Simulation summary

Calculations on the Ti_Sn defect in Ba3ScSn2O9 (P-3m1) (1-in-6 replacement) with r2SCAN yield a spin polarization ratio near the Fermi energy of -37.51 % and a highest spin magnetic moment among all atomic sites of 0.162 μB.
Calculations on the neutral v_Se defect (next to 2 Hf and 1 Ti) in a sheet of HfTiVSe6 (periodic cell with 27 atoms) with HSE06 yield a spin polarization ratio near the Fermi energy of 54.38 %, a net μ_spin per cell of 5.002 μB and a highest spin magnetic moment among all atomic sites of 1.928 μB.
Calculations on Sr3ScFe2O9 (P-3m1) with r2SCAN (remark: doubtful) yield a spin polarization ratio near the Fermi energy of 66.79 %.
Calculations on the Sc_Mo defect (next to 3 S and 3 Se) in Mo2V2S5Se3 (P1) (1-in-4 replacement) with r²SCAN+D3(BJ) yield a spin polarization ratio near the Fermi energy of 3.53 %, a net μ_spin per cell of 4.119 μB and a highest spin magnetic moment among all atomic sites of 0.878 μB.
Calculations on Mg4MnNi7 (C222_1) (intermediate pair) with LDA (remark: doubtful) yield a spin polarization ratio near the Fermi energy of -1.87 % and a net μ_spin per cell of 6.273 μB.
With r²SCAN+rVV10, we obtain for the neutral V_Sc defect (next to 12 Co, 3 Sc and 1 Zr) in Sc3ZrCo8 (R3m) (periodic cell with 36 atoms) a spin polarization ratio near the Fermi energy of -46.96 %, a net μ_spin per cell of 24.91 μB and a highest spin magnetic moment among all atomic sites of 1.579 μB.
With r²SCAN+rVV10, we obtain for the Mn_Co defect (site 1 of 3) in Ru2RhCo3Al6 (P1) (1-in-9 replacement) (remark: doubtful) a spin polarization ratio near the Fermi energy of -10.34 %, a net μ_spin per cell of 3.734 μB and a highest spin magnetic moment among all atomic sites of 3.408 μB.
With HISS, we obtain for Mn substituting for Sn in D019 Ti3Sn (P63/mmc) (16.7% Mn) a spin polarization ratio near the Fermi energy of -11.47 %, a net μ_spin per cell of 7.111 μB and a highest spin magnetic moment among all atomic sites of 4.402 μB.
Calculations on the B_C defect (next to 3 V and 3 Zr) in Zr3VIn2C2 (P3m1) (1-in-8 replacement) with r2SCAN yield a spin polarization ratio near the Fermi energy of 4.34 % and a highest spin magnetic moment among all atomic sites of 1.200 μB.
Calculations on a film with its surfaces parallel to the (001) planes of MnAl2Ge (slab thickness of about 8 Å, surface indexed in the ordered cell) with HSE06 (remark: doubtful) yield a spin polarization ratio near the Fermi energy of 7.47 %.
Calculations on the Co_Ti defect in B11 TiAu (P4/nmm) (1-in-16 replacement) with HSE06 yield a spin polarization ratio near the Fermi energy of 1.34 %, a net μ_spin per cell of 3.051 μB and a highest spin magnetic moment among all atomic sites of 2.149 μB.
With r2SCAN, we obtain for the neutral Ga_i defect in EuGa4 (I4/mmm) (periodic cell with 25 atoms) a spin polarization ratio near the Fermi energy of 58.44 %, a net μ_spin per cell of 34.86 μB and a highest spin magnetic moment among all atomic sites of 6.898 μB.
Calculations on the (11-20) surface of RuNiCu2 (R3m) (3.9 Å slab) with r2SCAN yield a spin polarization ratio near the Fermi energy of -27.74 % and a highest spin magnetic moment among all atomic sites of 1.513 μB.
With r2SCAN, we obtain for the Co_Rh defect in Rh2NiSn (Fm-3m) (1-in-16 replacement) (remark: doubtful: the average over energy may be far from the value at the Fermi level itself, and can even change the other way) a spin polarization ratio near the Fermi energy of -55.67 %.
With PBEsol, we obtain for Ni substituting for Pt in Ra2ScPtO6 (Fm-3m) (1 in 4) a spin polarization ratio near the Fermi energy of -13.73 %, a net μ_spin per cell of 3.2 μB and a highest spin magnetic moment among all atomic sites of 0.301 μB.
Calculations on the (110) surface of CoAgCu4 (P4mm) (5.5 Å film) with WC (remark: doubtful) yield a spin polarization ratio near the Fermi energy of -47.46 %.
With HSE06, we obtain for the (100) surface of RbMnSe2 (I-4m2) (5.9 Å slab) a spin polarization ratio near the Fermi energy of 100 % and a highest spin magnetic moment among all atomic sites of 4.352 μB.
Calculations on the (100) surface of BaMnIrAs2 (I-4m2) (7.9 Å slab) with PBEsol (remark: not the ground state; doubtful) yield a spin polarization ratio near the Fermi energy of 5.70 %.
Calculations on the In_Ge defect in Co2AlGe (P4/mmm) (1-in-8 replacement) with r²SCAN+rVV10 yield a spin polarization ratio near the Fermi energy of 32.16 %, a net μ_spin per cell of 10.25 μB and a highest spin magnetic moment among all atomic sites of 0.806 μB.
With HISS, we obtain for terbium dodecaboride (Fm-3m) (remark: doubtful: differences from other cells or methods may come from unequal k-meshes, smearings or other settings) a spin polarization ratio near the Fermi energy of -66.57 %.
Calculations on the Zn_Fe defect in cubic Laves phase YbFe2 (1-in-16 replacement) with PBEsol (remark: 4f moments left out) yield a spin polarization ratio near the Fermi energy of -30.25 % and a highest spin magnetic moment among all atomic sites of 1.838 μB.
Calculations on the Mn_Zr defect in Zr4Co7Ge6 (Im-3m) (25% Mn-doped) with LDA yield a spin polarization ratio near the Fermi energy of -0.64 % and a highest spin magnetic moment among all atomic sites of 3.250 μB.
With PBEsol, we obtain for the Fe_Ti defect (6-fold site) in ε-titanium monoxide (1-in-18 replacement) a spin polarization ratio near the Fermi energy of 0.99 %, a net μ_spin per cell of 4.546 μB and a highest spin magnetic moment among all atomic sites of 3.199 μB.
With r2SCAN, we obtain for Mn4Co4SiGe3 (Pm) a spin polarization ratio near the Fermi energy of 12.72 %, a highest spin magnetic moment among all atomic sites of 3.563 μB and a formation energy referenced to the Pnma phases of MnCoSi and MnCoGe of 0.775 meV atom⁻¹.
Calculations on P substituting for O in cubic perovskite SrFeO3 (Pm-3m) (1 in 24) with PBEsol (remark: doubtful) yield a spin polarization ratio near the Fermi energy of -45.02 %.
Calculations on the (100) surface of V8Ni (I4/mmm) (13.0 Å slab) with r2SCAN (remark: doubtful) yield a spin polarization ratio near the Fermi energy of 25.95 % and a highest spin magnetic moment among all atomic sites of 1.959 μB.
Calculations on iron sesquioxide (R-3c) with mBEEF yield a spin polarization ratio near the Fermi energy of -29.37 % and a highest spin magnetic moment among all atomic sites of 3.056 μB. As measured, Fe2O3 (R-3c) has an ordered moment of 4.9 μB (α, for Fe).
With r²SCAN+D3(BJ)-ATM, we obtain for the neutral v_In defect in TiVInC (P6_3mc) (periodic cell with 32 atoms) a spin polarization ratio near the Fermi energy of 10.78 % and a highest spin magnetic moment among all atomic sites of 0.848 μB.
Calculations on the (001) surface of FePt3Ga (C2/c) (6.6 Å slab) with PBEsol (remark: doubtful) yield a spin polarization ratio near the Fermi energy of -28.16 %.
Calculations on NiI3 (R-3) with r²SCAN+rVV10 yield a spin polarization ratio near the Fermi energy of 86.19 % and a highest spin magnetic moment among all atomic sites of 0.987 μB.
With r²SCAN+rVV10, we obtain for the (001) surface of MnPt2Zn8 (Immm) (10.5 Å slab) (remark: not the ground state; doubtful) a spin polarization ratio near the Fermi energy of -26.67 %.
Calculations on a neutral P vacancy in CaCo4P2 (P42/mnm) (28-atom cell) with r²SCAN+rVV10 yield a spin polarization ratio near the Fermi energy of -34.53 % and a highest spin magnetic moment among all atomic sites of 1.670 μB.